First-principles data

Li₉Fe₆VP₈O₃₂ (Pm) was studied in hybrid DFT (HSE06) (remark: the magnetic order is undecided), where its magnetic moment equals 0.0 μB per atom. Fe2TiO5 (C2/c) was studied in r²SCAN+U, where its magnetic moment equals 0.0 μB per atom. FeMnO₃ (Cc) was studied in r²SCAN+U, where its magnetic moment equals 0.0 μB per atom. Zr3B2P8O24F10 (P-1) was studied in r²SCAN+rVV10, where its magnetic moment equals 0.0 μB per atom. SrZr2As3 (P-3m1) was studied in SCAN, where its magnetic moment equals 0.0 μB per atom. Within DFT (r2SCAN), KBaRuF6 (I-4) (remark: the magnetic order is undecided) is found to have a magnetic moment of 0.0 μB per atom. Within r²SCAN+rVV10, PtY₂P₂S (P4/nmm) is found to have a magnetic moment of 0.0 μB per atom. Within DFT (r2SCAN), lanthanum yttriate (LaYO₃) (Cm) is found to have a magnetic moment of 0.0 μB per atom. Within DFT (r2SCAN), Ni₃V₅Hf₂ (Pmma) is found to have a magnetic moment of 0.0 μB per atom. Within DFT (r2SCAN), GaZn₃N₃ (P6̄m2) is found to have a magnetic moment of 0.0 μB per atom. Nb₂Pd₃Ni₃Li₄O₁₆ (P1) was studied in r²SCAN+U, where its magnetic moment equals 0.0 μB per atom. Sn₃Ca₉O₂ (P3̄m1) was studied in DFT (r2SCAN), where its magnetic moment equals 0.0 μB per atom. Within DFT (r2SCAN), Be₂SiON₂ (Pmc2₁) is found to have a magnetic moment of 0.0 μB per atom. BiNi₂ (Pnma) was studied in r²SCAN+rVV10, where its magnetic moment equals 0.0 μB per atom. NiZnGeO₄ (Imma) was studied in r²SCAN+U, where its magnetic moment equals 0.0 μB per atom. Within DFT (r2SCAN), Ba2TiNbO6 (I41/amd) is found to have a magnetic moment of 0.0 μB per atom.